Simulation summary

crystal  space group  case  method  εzz (z normal to the (001) plane) [%]
scheelite-type potassium pertechnetate  -  (001) in-plane biaxial strain of -0.8%  PBEsol  0.717
Cr2FeGaN  P4/mmm  -1.2% biaxial strain in the (001) plane  PBEsol  0.727
tetragonal TiRuAl5  #123  (001) in-plane biaxial strain of -1%  r2SCAN  0.734
chalcopyrite-type CuPN2  -  (001) in-plane biaxial strain of +1.2%  HSE06  -1.233
tetragonal CaPt2GaPb  #129  (001) in-plane biaxial strain of -2.4%  r2SCAN  3.180
tetragonal TbMnSb2  #129  (001) in-plane biaxial strain of -1.2%  PBEsol  1.133
RuRh8  I4/mmm  -1% biaxial strain in the (001) plane  r2SCAN  0.878
HfZrIr2Co2In2  P-4m2  -0.8% biaxial strain in the (001) plane  PBEsol  1.043
tetragonal AgZnNbO4  #82  (001) in-plane biaxial strain of -0.75%  HSE06  1.020
Pt6GaGe  I-42m  -1.6% biaxial strain in the (001) plane  r2SCAN  2.118
tetragonal Co3PtNi2  #141  (001) in-plane biaxial strain of -1.2%  PBEsol  1.417
CaAuGa6  P4/mmm  -1.5% biaxial strain in the (001) plane  r2SCAN  2.514
tetragonal dinickel germanide  #129  (001) in-plane biaxial strain of -1%  r2SCAN  0.851
tetragonal CoPt5Zn4  #123  (001) in-plane biaxial strain of -0.5%  r2SCAN  0.620
ZrTiGe2O8  I-4  +1.2% biaxial strain in the (001) plane  HSE06  -1.148
BaMg2AgSi  I4mm  +3% biaxial strain in the (001) plane  r2SCAN  -2.854